Computed values

4H-SiC (No. 186), point defect Sc(Si), 1×10²⁰ cm⁻³ defects of charge -1 on quasi-cubic Si sites of the 4H lattice, mean over crystal directions, ignoring scattering by free carriers by PBEsol (partly with r2SCAN force constants) + T-matrix and Boltzmann transport (remark: the same calculation in r2SCAN missed its lab check on dopants that give free carriers; the defect's scattering is probably a little low; from a small supercell, whose images affect the defect strongly) => lattice thermal conductivity at room temperature with defect scattering from force-constant changes only 230 W/(m·K)